Relaxed structures from a DFT study of a regular Si-N bond near the interface of nitrided SiO2 on Si(001)

They can include metastable forms and reference structures, such as a clean host or a free molecule. Learned potentials proposed many of the starting structures, and made any amorphous part.

A reaction's end (H8N10O79Si169), relaxed in r2SCAN:
266
Lattice="12.1738 0 0 0 12.1738 0 0.1774 0.0424 29.7856" pbc="T T T"
O 0.745 5.764 0.133
O 4.862 9.843 0.167
O 7.216 2.588 0.304
Si 10.696 11.719 0.337
Si 1.612 0.285 0.372
Si 8.764 3.045 0.557
O 1.292 3.404 0.639
Si 4.035 5.378 0.552
Si 10.77 7.874 0.595
Si 6.36 10.361 0.612
Si 5.783 1.909 0.668
Si 8.489 6.993 0.727
Si 3.416 9.274 0.722
Si 0.074 6.334 1.561
Si 9.792 1.256 1.735
Si 1.412 2.205 1.748
Si 10.944 9.87 1.807
Si 4.854 3.659 1.902
Si 8.611 4.961 1.883
Si 3.758 7.286 1.873
Si 7.349 8.64 1.903
Si 6.105 0.032 2.004
Si 2.419 10.93 1.966
Si 11.643 1.838 3.1
Si 10.559 5.435 3.089
Si 1.84 6.75 3.122
Si 8.028 0.611 3.218
Si 6.739 4.318 3.196
Si 5.558 7.913 3.241
Si 9.168 9.279 3.244
Si 0.595 10.296 3.245
Si 3.079 2.965 3.25
Si 4.241 11.636 3.299
Si 9.857 7.322 4.444
Si 0.036 0.021 4.527
Si 7.379 2.47 4.532
Si 11.054 3.644 4.522
Si 2.429 4.878 4.484
Si 6.147 6.099 4.598
Si 1.253 8.5 4.585
Si 4.899 9.754 4.567
Si 3.7 1.24 4.687
Si 8.581 11.021 4.659
Si 5.574 1.855 5.946
Si 9.207 3.074 5.889
Si 0.661 4.273 5.911
Si 4.269 5.481 5.878
Si 8.026 6.715 5.865
Si 11.603 7.911 5.917
Si 3.087 9.128 5.925
Si 6.725 10.373 5.936
Si 1.836 0.616 5.951
Si 10.431 11.607 5.958
Si 7.374 8.525 7.25
Si 6.141 0.016 7.302
Si 9.806 1.262 7.283
Si 1.261 2.465 7.29
Si 4.916 3.684 7.273
Si 8.601 4.903 7.261
Si 0.045 6.094 7.278
Si 3.69 7.294 7.272
Si 11.022 9.746 7.282
Si 2.471 10.952 7.282
Si 7.985 0.62 8.631
Si 3.095 3.065 8.643
Si 6.751 4.306 8.618
Si 10.407 5.507 8.648
Si 1.87 6.699 8.647
Si 5.536 7.905 8.61
Si 9.184 9.14 8.628
Si 4.3 11.576 8.634
Si 11.618 1.866 8.653
Si 0.67 10.332 8.654
Si 3.686 1.227 9.984
Si 7.373 2.461 9.955
Si 11.028 3.698 10.007
Si 2.505 4.894 10.024
Si 6.148 6.115 10.015
Si 9.787 7.329 10.016
Si 1.26 8.507 10.031
Si 4.895 9.726 9.973
Si 8.579 10.958 9.986
Si 0.063 12.183 9.972
Si 5.536 1.846 11.287
Si 9.192 3.081 11.323
Si 6.726 10.333 11.308
Si 10.421 11.57 11.319
Si 1.871 0.606 11.357
Si 0.683 4.274 11.38
Si 4.327 5.536 11.403
Si 7.97 6.71 11.39
Si 11.601 7.925 11.402
Si 3.085 9.119 11.387
Si 9.856 1.252 12.621
Si 6.086 12.167 12.612
Si 1.292 2.429 12.718
Si 4.998 3.669 12.671
Si 8.595 4.869 12.741
Si 12.216 6.084 12.748
Si 7.322 8.543 12.726
Si 10.998 9.783 12.743
Si 2.42 10.937 12.736
Si 3.707 7.353 12.829
Si 7.962 0.646 13.828
Si 3.194 3.039 13.988
Si 4.276 11.542 14.016
Si 11.621 1.869 14.066
Si 6.779 4.254 14.113
Si 10.425 5.408 14.121
Si 1.823 6.723 14.147
Si 9.138 9.207 14.056
Si 5.563 7.973 14.204
Si 0.606 10.368 14.185
Si 3.758 1.209 15.348
Si 7.399 2.337 15.329
Si 2.569 4.83 15.344
Si 9.776 7.338 15.325
Si 8.505 11.12 15.296
Si 12.172 0.066 15.512
Si 6.173 6.047 15.518
Si 11.017 3.628 15.642
Si 1.18 8.533 15.584
Si 4.95 9.883 15.555
Si 5.742 1.289 16.603
Si 1.883 0.881 16.713
Si 9.334 2.298 16.658
Si 0.974 3.821 16.697
Si 4.173 5.816 16.747
Si 7.931 7.035 16.719
Si 6.603 11.237 16.698
Si 10.097 12.128 16.689
Si 3.176 8.887 16.809
Si 11.354 8.157 16.861
H 10.762 9.517 16.922
O 3.698 7.354 17.035
O 7.24 8.529 17.03
N 10.469 4.937 17.192
H 9.474 5.124 17.233
H 10.957 5.825 17.158
O 1.485 2.373 17.291
H 5.573 1.867 17.964
O 0.873 4.854 17.975
O 2.351 12.117 17.98
O 8.928 3.09 18.105
H 10.702 4.493 18.069
O 4.19 5.171 18.255
N 9.934 11.345 18.268
O 0.394 10.499 18.398
N 7.153 10.825 18.375
Si 7.005 9.129 18.535
N 2.977 9.472 18.456
Si 1.943 10.793 18.82
O 5.535 8.725 19.023
Si 8.382 6.739 19.058
Si 8.45 11.655 19.137
Si 11.185 10.608 19.232
Si 11.172 7.51 19.258
O 8.145 1.062 19.412
Si 8.332 2.668 19.549
Si 0.856 5.234 19.542
O 7.126 5.844 19.528
O 8.089 8.32 19.452
Si 4.045 8.744 19.621
N 9.913 6.265 19.74
O 0.413 6.8 19.682
Si 3.79 5.603 19.773
O 6.873 3.295 19.923
O 3.688 7.205 19.98
N 10.968 9.045 20.078
O 11.827 4.372 20.222
O 2.325 5.004 20.168
O 1.958 11.052 20.416
O 11.32 11.733 20.413
Si 6.535 4.752 20.558
O 8.761 11.104 20.639
Si 10.333 4.829 20.732
O 4.941 4.949 20.711
N 9.371 3.316 20.807
O 4.041 9.644 20.975
Si 10.07 11.675 21.449
Si 2.912 10.602 21.642
Si 10.74 9.027 21.816
O 7.352 5.037 21.934
O 9.78 0.899 22.105
Si 9.289 2.411 22.323
O 10.505 5.344 22.272
O 9.432 8.196 22.269
O 3.473 11.966 22.298
O 10.498 10.509 22.458
O 12.046 8.473 22.599
O 2.162 9.733 22.767
O 7.827 2.266 23.047
O 5.845 0.512 23.097
O 10.377 3.005 23.345
Si 7.055 5.66 23.397
O 5.462 5.512 23.485
Si 4.303 0.33 23.563
O 0.436 4.415 23.603
Si 11.002 4.475 23.554
O 7.422 7.23 23.556
Si 0.956 9.114 23.624
Si 8.736 8.174 23.742
Si 6.983 1.24 24
O 2.905 5.235 24.005
O 3.853 1.784 24.16
O 8.388 9.662 24.31
O 7.82 4.791 24.53
O 7.933 0.092 24.575
Si 4.376 5.429 24.648
O 1.449 7.915 24.59
O 0.371 10.271 24.576
Si 1.581 4.634 24.714
H 9.645 7.53 24.683
O 4.141 11.402 24.74
O 10.398 5.023 24.942
O 10.294 11.453 25.099
Si 8.737 11.006 25.162
O 6.181 1.961 25.251
Si 4.624 2.463 25.449
O 4.66 4.085 25.509
O 4.516 6.795 25.502
O 1.882 3.291 25.552
Si 8.986 4.638 25.651
O 1.09 5.652 25.845
Si 11.668 10.92 25.752
O 5.357 9.395 25.883
Si 0.903 7.227 25.951
Si 4.35 10.653 26.141
O 11.506 7.456 26.211
O 9.047 3.136 26.253
Si 5.265 7.869 26.46
O 0.363 12.058 26.493
O 2.972 9.998 26.71
O 8.359 10.764 26.712
O 6.745 7.363 26.786
N 3.767 2.043 26.905
O 8.717 5.65 26.859
O 11.265 9.886 26.921
Si 2.286 2.933 27.082
O 1.704 7.766 27.232
O 9.219 8.197 27.25
O 4.847 11.744 27.248
Si 10.818 8.403 27.321
O 10.793 1.484 27.474
Si 8.148 7.013 27.485
Si 9.39 2.262 27.585
O 1.146 2.028 27.743
Si 2.867 8.735 27.733
Si 12.241 0.846 27.767
H 7.261 1.346 27.792
O 4.302 7.962 27.763
N 8.227 1.047 27.853
O 2.336 4.251 28.049
Si 4.205 0.841 28.051
Si 8.437 11.549 28.128
O 9.536 3.31 28.832
O 11.35 8.073 28.796
O 9.858 11.327 28.9
O 2.941 0.407 28.97
O 5.345 1.472 29.011
O 7.289 10.851 29.027
O 7.928 6.8 29.057
H 5.118 5.618 29.174
O 2.557 9.184 29.239
N 0.208 0.105 29.347
Si 2.092 4.698 29.608

A reaction's end (H8N10O79Si169), relaxed in r2SCAN:
266
Lattice="12.1738 0 0 0 12.1738 0 0.1774 0.0424 29.7856" pbc="T T T"
O 0.737 5.769 0.119
O 4.842 9.836 0.178
O 7.208 2.584 0.285
Si 10.689 11.688 0.33
Si 1.593 0.278 0.357
Si 8.763 3.018 0.538
Si 4.016 5.374 0.539
Si 10.745 7.866 0.571
Si 6.35 10.329 0.611
Si 5.776 1.907 0.654
O 1.253 3.412 0.652
Si 8.467 6.996 0.721
Si 3.395 9.275 0.734
Si 0.064 6.343 1.544
Si 9.787 1.24 1.725
Si 1.396 2.199 1.743
Si 10.945 9.856 1.803
Si 4.851 3.661 1.89
Si 8.61 4.952 1.853
Si 3.747 7.282 1.87
Si 7.341 8.633 1.921
Si 6.108 0.027 1.981
Si 2.411 10.943 1.971
Si 11.633 1.837 3.095
Si 10.551 5.443 3.073
Si 1.828 6.76 3.116
Si 8.022 0.616 3.21
Si 3.073 2.972 3.239
Si 6.739 4.327 3.179
Si 5.544 7.919 3.246
Si 9.166 9.286 3.245
Si 0.589 10.304 3.247
Si 4.244 11.65 3.29
Si 9.861 7.331 4.44
Si 0.032 0.032 4.53
Si 7.381 2.484 4.52
Si 11.055 3.657 4.509
Si 2.429 4.89 4.476
Si 6.155 6.11 4.592
Si 1.257 8.514 4.586
Si 4.899 9.773 4.567
Si 3.706 1.257 4.68
Si 8.584 11.036 4.656
Si 1.837 0.64 5.945
Si 5.577 1.883 5.941
Si 9.209 3.096 5.879
Si 0.66 4.294 5.902
Si 4.275 5.507 5.869
Si 8.031 6.738 5.863
Si 11.605 7.932 5.917
Si 3.09 9.155 5.927
Si 6.728 10.399 5.937
Si 10.428 11.63 5.963
Si 7.389 8.556 7.249
Si 6.152 0.052 7.302
Si 9.808 1.294 7.284
Si 1.266 2.494 7.285
Si 4.93 3.72 7.266
Si 8.615 4.927 7.255
Si 0.056 6.12 7.276
Si 3.707 7.323 7.271
Si 11.028 9.772 7.285
Si 2.476 10.984 7.282
Si 7.99 0.667 8.643
Si 3.104 3.117 8.627
Si 6.769 4.34 8.614
Si 10.416 5.542 8.647
Si 1.882 6.738 8.643
Si 5.556 7.942 8.61
Si 9.193 9.179 8.637
Si 4.306 11.62 8.628
Si 11.622 1.905 8.653
Si 0.674 10.372 8.657
Si 0.073 0.057 9.976
Si 3.71 1.292 9.964
Si 7.388 2.514 9.978
Si 11.04 3.74 10.011
Si 2.522 4.94 10.024
Si 6.181 6.152 10.01
Si 9.8 7.365 10.021
Si 1.274 8.548 10.028
Si 4.918 9.775 9.964
Si 8.594 11.008 9.996
Si 1.898 0.689 11.327
Si 5.542 1.902 11.301
Si 6.738 10.393 11.316
Si 10.434 11.628 11.338
Si 9.21 3.154 11.351
Si 0.692 4.336 11.382
Si 4.362 5.574 11.386
Si 7.989 6.755 11.408
Si 11.613 7.974 11.401
Si 3.111 9.166 11.367
Si 6.116 0.06 12.631
Si 9.864 1.32 12.646
Si 1.331 2.504 12.717
Si 5.01 3.725 12.691
Si 7.328 8.599 12.726
Si 11.016 9.83 12.746
Si 2.485 11.03 12.669
Si 8.619 4.936 12.797
Si 12.224 6.141 12.762
Si 3.75 7.39 12.795
Si 7.975 0.738 13.875
Si 3.207 3.113 14.028
Si 4.309 11.592 14.022
Si 11.674 1.901 14.067
Si 6.787 4.296 14.145
Si 1.881 6.753 14.096
Si 9.132 9.268 14.057
Si 0.689 10.475 14.081
Si 10.443 5.524 14.198
Si 5.574 8.01 14.207
Si 3.808 1.266 15.349
Si 8.538 11.195 15.304
Si 7.436 2.418 15.417
Si 2.522 4.887 15.398
Si 9.802 7.464 15.393
Si 1.348 8.651 15.401
Si 12.23 0.102 15.504
Si 6.141 6.077 15.53
Si 11.072 3.643 15.559
Si 4.996 9.926 15.565
H 11.099 9.988 16.38
Si 5.775 1.309 16.646
Si 11.527 8.575 16.574
Si 10.146 0.043 16.678
Si 1.938 0.918 16.699
Si 9.412 2.427 16.726
Si 6.65 11.248 16.719
Si 0.928 3.875 16.79
Si 4.138 5.836 16.805
Si 7.901 6.997 16.764
Si 3.23 8.932 16.81
O 3.712 7.391 17.064
O 7.24 8.504 17.075
O 1.452 2.385 17.255
H 10.077 6.497 17.469
H 5.556 1.865 18.007
N 10.908 6.41 18.028
O 2.464 12.162 17.956
O 9.138 3.122 18.242
O 0.861 4.719 18.165
N 9.971 11.404 18.241
O 4.055 5.162 18.297
O 0.44 10.681 18.347
H 10.94 5.491 18.428
N 7.203 10.796 18.382
N 2.965 9.479 18.462
Si 7.012 9.108 18.577
Si 11.616 7.793 18.768
Si 1.995 10.858 18.802
H 9.332 4.941 18.995
O 5.514 8.783 19.028
Si 8.067 6.613 19.143
Si 8.486 11.652 19.123
Si 11.233 10.69 19.193
O 8.104 1.049 19.354
O 8.041 8.227 19.513
Si 8.391 2.621 19.618
O 6.613 6.024 19.582
O 0.608 6.958 19.591
Si 4.033 8.727 19.637
Si 0.809 5.33 19.654
O 6.959 3.369 19.837
N 9.188 5.51 19.838
Si 3.725 5.564 19.849
N 11.088 9.057 19.912
O 3.733 7.182 20.027
O 2.252 5.052 20.32
O 11.71 4.612 20.384
O 1.971 11.091 20.4
O 11.326 11.774 20.42
Si 6.407 4.729 20.545
O 8.799 11.096 20.622
O 4.8 4.738 20.754
Si 10.156 4.616 20.929
N 9.424 3.01 20.968
O 4.017 9.638 20.984
Si 10.113 11.574 21.48
Si 10.846 8.897 21.645
Si 2.897 10.61 21.637
O 7.256 4.938 21.914
O 9.517 8.082 22.098
O 3.451 11.973 22.296
O 9.805 0.66 22.368
O 10.267 5.204 22.442
O 10.593 10.339 22.364
Si 9.346 2.189 22.492
O 12.131 8.344 22.477
O 2.137 9.749 22.758
O 5.818 0.493 23.108
O 7.875 2.138 23.195
Si 7.053 5.609 23.37
O 10.443 2.854 23.473
O 5.454 5.601 23.504
O 7.547 7.144 23.48
Si 4.273 0.328 23.566
Si 8.869 8.08 23.609
Si 0.942 9.05 23.566
Si 10.93 4.379 23.683
O 0.363 4.47 23.66
O 2.896 5.186 23.969
Si 6.95 1.134 24.077
O 3.832 1.786 24.153
O 8.489 9.545 24.24
O 7.769 4.712 24.517
H 9.828 7.453 24.511
O 0.293 10.175 24.52
Si 4.353 5.422 24.638
O 1.454 7.881 24.56
O 7.805 12.086 24.645
Si 1.572 4.628 24.715
O 4.102 11.404 24.745
O 10.33 4.898 25.083
Si 8.73 10.878 25.149
O 10.258 11.42 25.064
O 6.142 1.881 25.307
Si 4.601 2.446 25.45
O 1.849 3.269 25.537
O 4.672 4.068 25.476
O 4.424 6.771 25.533
Si 8.869 4.529 25.697
Si 11.625 10.85 25.706
O 1.187 5.651 25.883
Si 0.923 7.216 25.939
O 5.305 9.376 25.873
Si 4.324 10.654 26.142
O 11.516 7.375 26.18
O 8.915 3.015 26.264
Si 5.202 7.853 26.462
O 0.334 11.968 26.469
O 2.943 10.028 26.733
O 8.393 10.621 26.711
O 6.678 7.334 26.778
N 3.736 2.032 26.898
O 8.538 5.514 26.913
O 11.198 9.808 26.86
Si 2.244 2.901 27.067
O 9.198 8.051 27.135
O 1.658 7.818 27.23
O 4.843 11.741 27.247
Si 10.782 8.317 27.263
O 10.755 1.397 27.428
Si 8.075 6.947 27.469
Si 9.345 2.156 27.578
Si 12.212 0.778 27.728
O 1.102 1.975 27.694
Si 2.831 8.762 27.748
H 7.231 1.211 27.765
O 4.257 7.975 27.777
N 8.199 0.929 27.861
Si 4.189 0.837 28.043
O 2.294 4.203 28.053
Si 8.439 11.435 28.115
O 9.536 3.221 28.807
O 11.281 8.036 28.761
O 9.856 11.253 28.905
O 2.925 0.402 28.961
O 5.325 1.476 29.002
O 7.287 10.738 29.009
O 7.887 6.841 29.056
H 5.093 5.62 29.158
N 0.194 0.074 29.327
O 2.524 9.197 29.259
Si 2.068 4.685 29.601

A reaction's end (H8N10O79Si169), relaxed in r2SCAN:
266
Lattice="12.1738 0 0 0 12.1738 0 0.1774 0.0424 29.7856" pbc="T T T"
O 0.735 5.747 0.122
O 4.866 9.841 0.178
O 7.227 2.579 0.281
Si 10.703 11.685 0.324
Si 1.604 0.26 0.351
Si 8.783 3.016 0.536
Si 4.017 5.361 0.537
Si 5.797 1.896 0.648
Si 10.751 7.854 0.618
Si 6.367 10.351 0.607
O 1.253 3.396 0.658
Si 8.475 6.972 0.747
Si 3.415 9.282 0.726
Si 0.071 6.316 1.554
Si 9.8 1.232 1.725
Si 1.4 2.178 1.741
Si 10.942 9.855 1.816
Si 4.855 3.644 1.881
Si 8.617 4.931 1.876
Si 3.748 7.277 1.855
Si 7.346 8.632 1.909
Si 6.113 0.026 1.997
Si 2.417 10.933 1.974
Si 11.64 1.821 3.101
Si 10.558 5.42 3.086
Si 1.837 6.741 3.113
Si 8.033 0.604 3.213
Si 3.079 2.95 3.233
Si 6.737 4.304 3.183
Si 5.546 7.907 3.232
Si 9.163 9.274 3.249
Si 0.594 10.29 3.248
Si 4.245 11.638 3.295
Si 9.855 7.313 4.439
Si 0.033 0.013 4.532
Si 7.378 2.464 4.526
Si 11.055 3.634 4.518
Si 2.43 4.868 4.47
Si 6.146 6.093 4.584
Si 1.252 8.492 4.58
Si 4.894 9.752 4.561
Si 3.703 1.24 4.684
Si 8.577 11.019 4.66
Si 1.837 0.616 5.948
Si 5.574 1.857 5.945
Si 9.204 3.074 5.884
Si 0.663 4.27 5.903
Si 4.268 5.48 5.868
Si 8.021 6.715 5.857
Si 11.599 7.91 5.911
Si 3.084 9.129 5.92
Si 6.718 10.375 5.933
Si 10.426 11.607 5.96
Si 7.372 8.529 7.244
Si 6.138 0.02 7.3
Si 9.801 1.266 7.282
Si 1.26 2.466 7.286
Si 4.915 3.689 7.269
Si 8.598 4.905 7.253
Si 0.046 6.096 7.268
Si 3.691 7.297 7.265
Si 11.018 9.746 7.279
Si 2.47 10.953 7.28
Si 7.98 0.629 8.631
Si 11.615 1.871 8.649
Si 3.091 3.073 8.639
Si 6.749 4.317 8.613
Si 10.404 5.516 8.637
Si 1.868 6.709 8.638
Si 5.535 7.917 8.606
Si 9.179 9.149 8.626
Si 0.666 10.339 8.65
Si 4.297 11.582 8.633
Si 12.231 0.016 9.97
Si 3.682 1.236 9.98
Si 7.363 2.473 9.951
Si 11.026 3.709 9.995
Si 2.503 4.908 10.016
Si 6.149 6.13 10.009
Si 9.784 7.337 10.009
Si 1.259 8.517 10.025
Si 4.901 9.739 9.976
Si 8.576 10.971 9.987
Si 5.526 1.862 11.287
Si 9.187 3.105 11.309
Si 6.73 10.354 11.32
Si 10.419 11.576 11.325
Si 1.866 0.613 11.353
Si 0.675 4.3 11.371
Si 4.324 5.556 11.39
Si 7.969 6.731 11.388
Si 11.595 7.94 11.393
Si 3.084 9.136 11.379
Si 6.083 0.02 12.622
Si 9.832 1.272 12.604
Si 1.306 2.456 12.698
Si 4.986 3.692 12.661
Si 8.585 4.885 12.733
Si 12.209 6.108 12.748
Si 7.339 8.566 12.736
Si 2.422 10.95 12.735
Si 3.709 7.372 12.815
Si 10.994 9.786 12.752
Si 7.958 0.678 13.844
Si 11.638 1.835 14.02
Si 3.186 3.08 13.992
Si 4.269 11.572 14.022
Si 6.769 4.263 14.098
Si 10.405 5.442 14.121
Si 1.822 6.755 14.131
Si 9.155 9.199 14.092
Si 5.564 7.997 14.186
Si 0.61 10.369 14.181
Si 3.76 1.256 15.347
Si 2.517 4.863 15.346
Si 8.53 11.153 15.298
Si 7.409 2.378 15.353
Si 9.771 7.312 15.382
Si 12.178 0.071 15.503
Si 11.034 3.587 15.473
Si 6.162 6.061 15.479
Si 4.96 9.903 15.543
Si 1.179 8.541 15.591
Si 5.749 1.303 16.61
Si 10.117 0.025 16.688
Si 1.863 0.948 16.683
Si 9.366 2.434 16.668
Si 0.872 3.888 16.683
Si 4.168 5.838 16.699
Si 7.908 6.992 16.733
Si 6.62 11.247 16.684
Si 3.189 8.909 16.797
Si 11.375 8.094 16.88
H 10.795 9.465 16.939
O 3.719 7.377 17.031
O 7.188 8.488 17.037
O 1.388 2.426 17.253
O 2.348 12.164 17.924
H 5.569 1.861 17.977
O 0.712 4.905 17.951
O 9.032 3.243 18.104
O 4.232 5.163 18.193
N 9.971 11.373 18.241
N 7.195 10.833 18.344
N 3.006 9.515 18.441
O 0.42 10.505 18.384
Si 7.035 9.135 18.535
Si 1.964 10.846 18.784
Si 8.41 6.715 19.028
O 5.574 8.81 19.117
Si 8.48 11.696 19.091
Si 11.19 7.498 19.238
Si 11.203 10.605 19.213
O 8.196 1.124 19.282
O 8.147 8.314 19.405
Si 8.387 2.725 19.504
Si 0.835 5.24 19.521
O 7.144 5.888 19.585
Si 4.052 8.776 19.619
Si 3.818 5.599 19.7
N 9.954 6.231 19.674
O 0.438 6.817 19.721
O 6.911 3.321 19.871
O 3.723 7.206 19.904
O 2.34 5.012 20.067
N 10.965 9.042 20.053
O 11.886 4.374 20.301
O 2.007 11.176 20.357
O 11.342 11.723 20.399
Si 6.544 4.751 20.554
O 8.758 11.178 20.606
Si 10.363 4.825 20.707
O 4.941 4.943 20.667
N 9.393 3.328 20.799
O 3.91 9.581 21.026
H 1.794 7.598 21.363
Si 10.086 11.69 21.428
Si 2.866 10.69 21.635
Si 10.676 9.018 21.797
O 7.309 4.984 21.964
O 9.828 0.921 22.087
O 9.321 8.228 22.2
O 3.572 12.01 22.238
Si 9.32 2.423 22.316
O 10.482 5.373 22.251
N 2.063 7.54 22.34
H 3.07 7.652 22.379
O 10.458 10.505 22.427
H 1.87 6.591 22.639
O 11.91 8.389 22.609
O 1.986 10.026 22.782
O 5.903 0.503 23.119
O 7.867 2.266 23.057
O 10.41 3.033 23.327
Si 7.016 5.634 23.416
Si 10.972 4.526 23.549
O 5.412 5.526 23.492
Si 1.027 8.9 23.5
Si 4.351 0.326 23.551
O 7.404 7.197 23.574
O 0.409 4.523 23.653
Si 8.701 8.178 23.708
Si 7.032 1.24 24.02
O 2.875 5.219 24.058
O 3.895 1.775 24.155
O 8.333 9.654 24.295
O 7.99 0.105 24.598
O 7.747 4.756 24.564
H 9.665 7.559 24.613
O 0.32 10.013 24.555
Si 4.358 5.41 24.684
O 1.455 7.847 24.696
O 4.154 11.382 24.712
Si 1.548 4.631 24.79
O 10.324 5.049 24.927
O 10.319 11.366 25.064
Si 8.757 10.977 25.151
O 6.214 1.96 25.267
Si 4.65 2.442 25.456
O 4.664 4.065 25.526
O 4.484 6.772 25.536
O 1.856 3.248 25.551
Si 8.941 4.612 25.661
Si 11.694 10.773 25.686
O 5.333 9.363 25.875
O 1.107 5.611 25.971
Si 0.879 7.193 26.041
Si 4.333 10.631 26.118
O 9.06 3.106 26.242
O 11.472 7.365 26.275
O 0.372 11.94 26.441
Si 5.235 7.854 26.486
O 2.951 9.983 26.689
O 8.37 10.735 26.701
O 6.704 7.332 26.822
N 3.775 2.01 26.896
O 8.66 5.599 26.887
O 11.231 9.832 26.925
Si 2.276 2.867 27.075
O 4.841 11.711 27.233
O 1.657 7.767 27.325
O 9.18 8.153 27.252
Si 10.778 8.36 27.335
O 10.801 1.408 27.419
Si 8.112 6.975 27.506
Si 9.415 2.213 27.562
Si 12.243 0.74 27.702
O 1.149 1.926 27.699
Si 2.837 8.75 27.747
N 8.237 1.017 27.848
H 7.274 1.324 27.79
O 4.268 7.967 27.784
Si 4.214 0.81 28.043
O 2.317 4.168 28.063
Si 8.442 11.517 28.115
O 9.58 3.253 28.817
O 11.299 8.055 28.82
O 9.851 11.29 28.906
O 2.957 0.385 28.974
O 5.362 1.442 28.994
O 7.286 10.828 29.015
O 7.907 6.774 29.082
H 5.09 5.6 29.152
O 2.553 9.243 29.246
N 0.212 0.046 29.315
Si 2.071 4.666 29.604
